{"formula": "IrRh2", "sg": "P-3m1", "case": "-2.4% biaxial strain in the (0001) plane, other dimensions held", "xc": "PBE", "average nearest-neighbor distance [Å]": 2.654, "smallest first-neighbour distance of iridium [Å]": 2.654, "largest Ir–ligand distance in the first coordination shell [Å]": 2.697}
{"formula": "zinc-blende cadmium telluride", "sg": "#216", "case": "+2.4% strain along the [110] axis, no transverse cell relaxation", "xc": "r²SCAN", "average nearest-neighbor distance [Å]": 2.857, "smallest first-neighbour distance of cadmium [Å]": 2.857, "largest Cd–ligand distance in the first coordination shell [Å]": 2.869}